First-principles data

Compound  Symmetry  Method  Result
Al4Sb2Te3  Imm2  r2SCAN+rVV10  mean atomic volume 31 Å³/atom
Sb2AsSe  Cm  r2SCAN+D4  calculated density 6.31 g/cm^3; energy relative to competing phases 122 meV atom⁻¹; D(E_F) 0.32 per eV per atom
rhombohedral In7GaO12  #148  r²SCAN  calculated density 6.98 g/cm^3; energy relative to competing phases 23 meV atom⁻¹; E_coh 4.52 eV atom⁻¹
La2Zn2SbAsO2  P2/m  HSEsol  magnetic moment 0.0 μ_B/atom